First-principles data

Calculations on a surface Hf atom (bonded to 6 O, and to C of the adsorbate; 1.6 Å below the adsorbate-free surface's top heavy atom) beside intact adsorbed pyrrole on hydroxylated (-111) surface of monoclinic HfO2 with 2.3 terminal and 2.3 bridging OH groups per nm² (adsorption density 0.76 nm⁻²) with PBEsol ΔSCF on r²SCAN+rVV10 geometries (remark: its lab check passed, but had no case like this; less sure for a transition metal in a compound) yield a Hf 4f7/2 core-level shift with respect to the substrate line of 0.17 eV.